Simulation summary

Task: estimate the PBE result for niobium substituting for tungsten (NbW) in WMoO₆ (Cmcm) (1 in 4) (remark: doubtful: it includes the strain energy of another functional's geometry).
Answer: substitutional energy 0.0 eV

Task: estimate the PBE result for vanadium substituting for titanium in half-Heusler TiPtSn (1 in 8) (remark: doubtful: it includes the strain energy of another functional's geometry).
Answer: substitutional energy 1.7 eV

Task: estimate the r²SCAN result for nitrogen substituting for oxygen (NO) (12-fold site) in lanthanum(III) oxide (C2/m) (under -4.5% of biaxial strain in the (11-20) plane, 1 in 15) (remark: doubtful: it includes the strain energy of another functional's geometry).
Answer: substitutional energy 5.3 eV

Q: What does PBE give for copper substituting for gold (CuAu) in Mg₃Au (P6₃/mmc) (1 in 8)?
A: The substitutional energy is 1.5 eV.

Task: estimate the PBE result for carbon substituting for nitrogen (CN) in WC-type niobium(III) nitride (1 in 18) (remark: doubtful: it includes the strain energy of another functional's geometry).
Answer: substitutional energy 1.7 eV

Task: estimate the r²SCAN+D4 result for cesium substituting for potassium (CsK) in parascandolaite (potassium trifluoromagnesate) (1 in 7) (remark: doubtful: it includes the strain energy of another functional's geometry).
Answer: substitutional energy 0.8 eV

Task: estimate the rev-vdW-DF2 result for cadmium substituting for gallium (CdGa) in Ge₂SbGaTe₅ (P3m1) (1 in 4).
Answer: substitutional energy 0.0 eV

Q: What does r²SCAN give for niobium substituting for titanium (NbTi) (site 2 of 6) in Zr₂Ti₃ (Cm) (1 in 18) (remark: doubtful: it includes the strain energy of another functional's geometry)?
A: The substitutional energy is 0.2 eV.

Q: What does PET-OMAD-S (machine-learned potential) give for gallium substituting for germanium (GaGe) (9-fold site) in Ta₅Ge₃ (Fmmm) (1 in 12)?
A: The substitutional energy is 0.2 eV.

Q: What does MACE-MPA-0 (machine-learned potential) give for arsenic substituting for germanium (AsGe) in GeSi₃ (P-4m2) (1 in 8)?
A: The substitutional energy is 0.1 eV.

Task: estimate the LDA result for In substituting for Si in Na2CdSiO4 (C2221) (1 in 4) (remark: doubtful: it includes the strain energy of another functional's geometry).
Answer: substitutional energy 7.6 eV

Task: estimate the optB88-vdW result for zinc substituting for silver (ZnAg) in Na₃AgIn₂ (Fd-3m) (1 in 4) (remark: doubtful: it includes the strain energy of another functional's geometry).
Answer: substitutional energy 0.2 eV